DFT results

When Ba2Ge2SiSn [Pc] is calculated with DFT-HSE06 (remark: doubtful: it includes the strain energy of another functional's geometry), the energy of mixing from BaSiGe and BaSnGe in the P2/c structure is 9.980 meV/atom.
We ran DFT-HSE06 on a neutral missing S atom (site 1 of 2) in Cd3STe2 [P3m1] (48-atom cell) and found that its calculated widest gap near the Fermi level is 1.287 eV and its calculated gap between filled and empty levels is 1.287 eV.
When BC3Mo4Ta2 [Amm2] is calculated with rev-vdW-DF2, the density of states within about 0.4 eV of the Fermi level is 0.537 states/eV per atom.
When As3P2SbY6 [C2/m] is calculated with r2SCAN-L, the density of states within about 0.4 eV of the Fermi level is 0.104 states/eV per atom.
We ran WC on the AlB3N4 (11-20) surface [R3m] (6.7 Å film) (remark: doubtful: it includes the strain energy of another functional's geometry) and found that its surface energy is 1.85 J/m².
We ran DFT-HSE06 on Ni replacing Mg in wurtz-stannite Cu2MgS4Si (1 in 4) (remark: doubtful) and found that its calculated widest gap near the Fermi level is 1.513 eV. In the lab, undoped Cu2MgS4Si (orthorhombic, Pmn21) shows a band gap of 3.2 eV.
We ran DFT-r2SCAN on Al substituting for Sn in MgPbSnS3 [P3m1] (1 in 4) and found that its substitution energy is -0.32 eV.
When Ti5RhCo4 [P4/mmm] is calculated with SevenNet-l3i5 (machine-learned potential), the volume is 13.5 Å³ per atom.
We ran vdW-DF2 on the V-Co-Pt compound VCo2Pt [R-3m] and found that its density of states within about 0.4 eV of the Fermi level is 0.828 states/eV per atom, its spin polarisation near the Fermi level is -17.28 % and its largest spin moment on one atom is 0.642 μB.
We ran r2SCAN0 on a neutral native Cd interstitial in CdS7SeZn7 [Pm] (32-atom cell) and found that its calculated gap between filled and empty levels is 1.607 eV.
When the yttrium zinc phosphide YZn3P3 [P63/mmc] is calculated with DFT-HSE06, the calculated gap between filled and empty levels is 0.828 eV.
We ran HSE12s on the (010) surface of Ti-Ru compound Ti3Ru [Cmcm] (17.7 Å film) and found that its work function is 4.19 eV.
When the (11-20) surface of strontium rhodium arsenide SrRhAs [P63/mmc] (6.2 Å film) is calculated with DFT-r2SCAN, the mean distance to the nearest neighbour is 2.641 Å, the distance between the film's outermost nuclei is 4.209 Å and the shortest distance between two atoms is 2.273 Å.
We ran r2SCAN+D3(BJ)-ATM on H substituting for O (3-fold site) in Ba3WO6 [C2/m] (1 in 24) (remark: doubtful: it includes the strain energy of another functional's geometry) and found that its substitution energy is 4.78 eV.
When the (100) surface of Fe-Pt-Ni compound Fe3PtNi3 [I4mm] (5.1 Å film) is calculated with DFT-r2SCAN, the calculated band gap is 0.00 eV.
When Cl substituting for S (next to 1 Bi and 2 In) in Bi2InS4I [C2/m] (1 in 24) is calculated with r2SCAN+rVV10, the calculated widest gap near the Fermi level is 1.522 eV and the calculated gap between filled and empty levels is 0.000 eV.
When a neutral missing Ni atom in strontium cobalt nickel phosphide SrCoNiP2 [I-4m2] (25-atom cell) is calculated with DFT-HSE06, the density of states within about 0.4 eV of the Fermi level is 0.347 states/eV per atom, the spin polarisation near the Fermi level is 15.41 %, the net spin moment of the cell is 7.854 μB and the largest spin moment on one atom is 1.486 μB.
When a (101)-oriented slab of Mn-Fe-Al compound MnFe2Al3 (about 8 Å thick ({310} on the underlying cubic axes), with In for the outermost Al) is calculated with AM05, the magnetic moment is 0.84 μB per atom.
We ran DFT-r2SCAN on the (001) surface of cesium beryllium fluoride CsBeF3 [P212121] (12.9 Å film) and found that its electron affinity is 0.31 eV.
When a neutral Ge-on-Nb antisite (site 2 of 4) in Ti2Nb8Ge3Si3 [P1] (32-atom cell) is calculated with OFR2, the density of states within about 0.4 eV of the Fermi level is 0.628 states/eV per atom.
When a (111)-oriented slab of Ti-Rh compound TiRh3 (about 13 Å thick, with Co for the outermost Rh) is calculated with DFT-PBEsol, the density of states within about 0.2 eV of the Fermi level is 1.045 states/eV per atom, the spin polarisation near the Fermi level is -23.03 % and the largest spin moment on one atom is 1.420 μB.
We ran DFT-r2SCAN on the rubidium potassium selenide RbKSe5 [Cm] and found that its formation energy is -0.69 eV per atom.
When the (100) surface of Ca-Mg-Ga compound CaMgGa3 [I-4m2] (4.2 Å film) is calculated with DFT-r2SCAN, the work function is 3.33 eV.
When the (100) surface of Ni4Au3 [I4/mmm] (6.9 Å film) is calculated with BEEF-vdW (remark: doubtful: it includes the strain energy of another functional's geometry), the surface energy is 1.30 J/m².